Computed values

CaAu (Cmcm), neutral Ca vacancy, 24-atom cell, Au-rich
functional: DFT-LDA
remark: doubtful: it includes the strain energy of another functional's geometry
formation energy: 2.03 eV

HfS2SnTe2 (P3m1), neutral S vacancy (site 1 of 4), 36-atom cell, from the pure elements
functional: MS-B86bl
remark: doubtful: it includes the strain energy of another functional's geometry
formation energy: 3.30 eV